Calculated properties

Task: estimate the PBEsol result for a (11-20)-oriented surface of Sc4InGa in P-6m2 (9.9 Å thin film) (remark: doubtful: it includes the strain energy of another functional's geometry).
Answer: surface energy 1.4 J/m2

Q: What does LDA give for the neutral Sb self-interstitial in rhombohedral antimony telluride in R-3m (Sb-rich limit, 35-atom supercell) (remark: doubtful: it includes the strain energy of another functional's geometry)?
A: The formation energy is 1.7 eV.